Crystal	Space group	Functional	E_form [eV per atom]
CaAuP	F-43m	PET-OMAD-S (machine-learned potential)	-0.62